α-PbO2-type GeO2 by r2SCAN+rVV10 -> density 6.38 g/cm³, cohesive energy 5.12 eV/atom [experimental value: GeO2 (rutile, P42/mnm): cohesive energy = 340.9 kcal/mol; GeO2 (tetragonal, P42/mnm): density = 6.239 g/cm³ (298 K)]
Mn7C3 (space group Pnma) by DFT-r2SCAN -> density 6.83 g/cm³, energy above competing phases 86 meV/atom, cohesive energy 4.54 eV/atom, states at Fermi level 0.51 per eV per atom [experimental value: density = 7.35 g/cm³ (X-ray density)]
tetragonal Ho2O2Sb (space group #139) by DFT-r2SCAN -> density 8.38 g/cm³, energy above competing phases -36 meV/atom, states at Fermi level 0.12 per eV per atom
monoclinic Ag2HgSe3SnTe (space group #8) by r2SCAN+rVV10 -> density 6.47 g/cm³, energy above competing phases 33 meV/atom, cohesive energy 2.87 eV/atom
La2Sn3Bi3 (space group Pmmm) by r2SCAN+rVV10 -> density 8.98 g/cm³, energy above competing phases 57 meV/atom, cohesive energy 3.91 eV/atom, states at Fermi level 0.64 per eV per atom
orthorhombic AgGaMg (space group #71) by DFT-r2SCAN -> density 6.19 g/cm³, energy above competing phases 32 meV/atom, cohesive energy 2.60 eV/atom, states at Fermi level 0.25 per eV per atom
hexagonal HfZr (space group #187) by DFT-r2SCAN -> density 9.78 g/cm³, energy above competing phases 31 meV/atom, states at Fermi level 0.68 per eV per atom
ZrSiO4 (space group I41/amd) by r2SCAN+rVV10 -> density 4.66 g/cm³, energy above competing phases -51 meV/atom, cohesive energy 7.18 eV/atom [experimental value: density = 4.7 g/cm³ (zircon, 298 K)]
rhombohedral As3Pd4Se5 (space group #146) by r2SCAN+rVV10 -> density 7.50 g/cm³, energy above competing phases 11 meV/atom, cohesive energy 3.74 eV/atom, states at Fermi level 0.43 per eV per atom
tetragonal SSiZr (space group #129) by DFT-r2SCAN -> density 4.90 g/cm³, energy above competing phases -101 meV/atom, cohesive energy 5.79 eV/atom, states at Fermi level 0.12 per eV per atom [experimental value: density = 4.91 g/cm³ (tetragonal, directly measured density)]
tetragonal Ba2NbO6V (space group #139) by DFT-r2SCAN -> density 6.46 g/cm³, energy above competing phases 3 meV/atom, cohesive energy 6.33 eV/atom, states at Fermi level 0.19 per eV per atom
chalcopyrite AlCuSe2 by DFT-r2SCAN -> density 4.77 g/cm³, energy above competing phases -37 meV/atom, cohesive energy 3.89 eV/atom [experimental value: density = 4.7 g/cm³ (chalcopyrite)]
monoclinic C5Nb2Ta4 (space group #12) by DFT-r2SCAN -> density 12.15 g/cm³, energy above competing phases 5 meV/atom, cohesive energy 8.20 eV/atom, states at Fermi level 0.33 per eV per atom
orthorhombic S2Y3Zn (space group #71) by DFT-r2SCAN -> density 4.90 g/cm³, energy above competing phases 30 meV/atom, cohesive energy 4.91 eV/atom, states at Fermi level 0.43 per eV per atom
orthorhombic TmZn3 (space group #62) by DFT-r2SCAN -> density 8.72 g/cm³, energy above competing phases -10 meV/atom, states at Fermi level 0.39 per eV per atom
inverse perovskite InLa3O by r2SCAN+rVV10 -> density 7.00 g/cm³, energy above competing phases -76 meV/atom, cohesive energy 5.25 eV/atom, states at Fermi level 0.52 per eV per atom